Computed values

Task: estimate the transition-state theory on optB88-vdW//r2SCAN+rVV10 result for the reaction [C2H3O2]* + Ru(tmm)(CO)3 → [C2H3O2]Ru(tmm)(CO)2* + CO (Ru(tmm)(CO)3 = tricarbonyl(trimethylenemethane)ruthenium) at a full inhibitor layer of acetic acid (bound by AcOH + OH* → C2H3O2* + H2O; 4.1 per nm²), less one molecule per cell, on amorphous TiO<sub>2</sub> with 4.1 OH per 100 Å² of surface (1.46 nm² cell, gas at 10 Pa) (remark: not checked against measurements; an unconfirmed saddle; one patch of a glass that a learned potential made; with estimated vibrations).
Answer: lg(r<sub>net</sub> / s⁻¹) per site, competing pathways excluded, T = 150 °C -13.5, lg(r<sub>net</sub> / s⁻¹) per site, competing pathways excluded, T = 250 °C -11.2 and lg(r<sub>net</sub> / s⁻¹) per site, competing pathways excluded, T = 350 °C -9.6

Q: What does transition-state theory on r2SCAN+rVV10 give for HfI4 adsorbed on a full inhibitor layer of trimethoxy(propyl)silane (bound by Si(nPr)(OMe)3 → SiC5H13O2* + CH2O* + ½ H2; 2.0 per nm²) on bare W(110) (1.48 nm² cell) (remark: not checked against measurements; with estimated vibrations)?
A: The activation energy for molecular desorption from the Arrhenius equation at 250 °C is 0.61 eV, the log10 of the prefactor of molecular desorption in s⁻¹ at 250 °C is 17.8, the log10(k<sub>des</sub>/s⁻¹) for molecular desorption at 150 °C is 10.5, the log10(k<sub>des</sub>/s⁻¹) for molecular desorption at 250 °C is 11.9 and the log10(k<sub>des</sub>/s⁻¹) for molecular desorption at 350 °C is 12.8.